DFT results

With DD-RSH-CAM, we obtain for Br on the Te site in rhombohedral Sb2Te3 (on the 3a site with 6 Sb neighbours at a mean 3.17 Å) (remark: this method missed its lab check) a most positive stable charge of 1 e and a lowest charge state that is stable of 0.00 e.

Calculations on the reaction SiH2Cl2(g) + Cl* → H* + SiHCl3(g) (exchange with a surface group; the two bonds swap partners) at a surface Ge atom on Cl-covered Ge(001)-2×1 (2.56 nm² cell) with transition-state theory on ωB97M-V//r2SCAN+rVV10 (remark: not checked against measurements) yield a log10(rate/s⁻¹) per free site from the gas at 1 Torr, 300 °C of -9.2, a log10(rate/s⁻¹) per free site from the gas at 1 Torr, 400 °C of -7.6, a log10(rate/s⁻¹) per free site from the gas at 1 Torr, 500 °C of -6.4, a log10 k (s⁻¹) for barrier crossing from the adsorbed state, 300 °C of -0.1, a log10 k (s⁻¹) for barrier crossing from the adsorbed state, 400 °C of 1.7 and a log10 k (s⁻¹) for barrier crossing from the adsorbed state, 500 °C of 3.0.

Calculations on an O atom (bonded to 3 Ga at 1.87 to 1.99 Å) in non-crystalline In-Ga oxide of metal composition In:Ga = 1:5 (defect-free, quenched sample 4) with r2SCAN with semicore states (remark: such values missed their lab check; a learned potential made the glass) yield a nuclear quadrupole coupling constant C_Q of ¹⁷O of 3.36 MHz.

Calculations on a Sr–Ta defect pair (Sr_Zr–Ta_Zr) in monoclinic ZrO2 in P2_1/c, No. 14 (charge 0, spin 1/2, about C1 symmetry, nucleus: Zr with 7 O at 2.04 to 2.24 Å, 3.13 Å from the atom with the most spin) with PBEsol on HSE06 geometries (remark: this charge is never the stable one) yield an e²qQ/h (⁹¹Zr) of -23.3 MHz and a site spin magnetisation (Voronoi-cell integration) of -0.003 electrons.

Calculations on the oxidative addition Pt(PF3)3(g) + HI(g) → PtHI(PF3)3(g) with PW6B95-D3(BJ)//ωB97X-D3(BJ) (remark: the same calculation in ωB97M-V missed its lab check on activation energies; a lower saddle may exist; part of the path wasn't followed, so the barrier may be higher) yield a singlet TS enthalpy at 298 K with respect to the isolated reactants of -13.9 kJ mol⁻¹.

Calculations on the etch step (*N)2(*NH)SiH + HF(g) + HF(g) → (*N)2(*NH)SiF + HF(g) + H2(g) (HF replacing H, with a second HF as the proton's relay) on β-Si3N4(0001) with 6.0 NH and 6.0 Si-H per nm² (1.50 nm² cell) with r2SCAN+rVV10 yield a ZPE correction to the activation energy from the adsorbed state of -0.08 eV, a change in zero-point energy from the separated reactants to the transition state of 0.06 eV, an E_coads(with ZPE) − E_coads(without ZPE) for both molecules before reaction of 0.14 eV and a zero-point contribution to ΔE_rxn from separated reactants to separated products of -0.14 eV.

Calculations on the reaction Cd(Me2amd)* + F* → Cd vacancy + CdF(Me2amd)(g) (Me2amd = N,N'-dimethylacetamidinate) at a top Cd atom (originally bonded to 7 F) on CdF2 (111) (1.50 nm² cell) with r2SCAN+rVV10 (remark: not checked against measurements; a state may be metastable) yield an E_des of the etch product of 4.48 eV.

Calculations on the gas-phase protolysis WH2Cp2 + (CH3)3CNH2 → WH((CH3)3CNH)Cp2 + H2 with transition-state theory with Eckart tunneling on PW6B95-D3(BJ)//ωB97X-D3(BJ) (remark: the same calculation in ωB97M-V missed its lab check on rates) yield a log10 of the bimolecular rate constant in cm³/(molecule·s) at 100 °C (high-pressure limit) of -52.8, a log10 of the bimolecular rate constant in cm³/(molecule·s) at 200 °C (high-pressure limit) of -44.9, a log10 of the bimolecular rate constant in cm³/(molecule·s) at 300 °C (high-pressure limit) of -39.7 and a log10 of the bimolecular rate constant in cm³/(molecule·s) at 400 °C (high-pressure limit) of -36.0.

With r2SCAN+rVV10, we obtain for Nb on the As site in monoclinic As2Se3 (on the 4e site with 3 Se neighbours at a mean 2.43 Å) a Bader charge of the Nb atom in charge state +2 of 1.67 e, a Bader charge of the Nb atom in charge state +1 of 1.56 e, a Bader charge of the Nb atom in charge state 0 of 1.42 e, a Bader charge of the Nb atom in charge state -1 of 1.61 e and a Bader charge of the Nb atom in charge state -2 of 1.63 e.

Calculations on an atomic H adsorbate on the (111)-oriented surface of Al in Fm-3m, No. 225 (unreconstructed, with the B step (close-packed, with a triangular microfacet), on the vicinal (332) surface with terraces 13.1 Å wide, one H per 8.5 Å of step, with H in the terrace's middle, bonded to 1 Al of the terrace) with GGA-PBEsol (remark: not checked against measurements; on a coarse k-mesh; may be a saddle) yield an E − E(most stable mid-terrace site) of 0.15 eV.

Calculations on a primary knock-on gallium atom in InGaAs2 (CuAu-ordered zinc blende structure, bonded to 4 As, 144-atom cell at 0 K, kicked along [0.79 -1 -0.08], 30° from pointing at a bonded neighbour, on a line that passes 0.6 Å from the Ga atom 4.1 Å ahead, one trajectory after a recoil of 13.1 eV) with r2SCAN molecular dynamics yield a potential energy relative to the perfect crystal at 653.31 fs of 8.08 eV and a potential energy relative to the perfect crystal at 975.81 fs of 6.92 eV.

Calculations on Tc on Sn's site in rutile SnO2 in P42/mnm (charge +1, spin 1, about C2h symmetry, nucleus: Sn with 6 O at 2.05 to 2.13 Å, 3.74 Å from the atom with the most spin, mean of 2 alike) with HSE06 hybrid DFT (remark: the isotropic part lacks core polarization) yield an a_iso(¹¹⁹Sn) of -42.1 MHz and an axial component b of the tin-119 hyperfine tensor (A∥ = A_iso + 2b) of -2.57 MHz.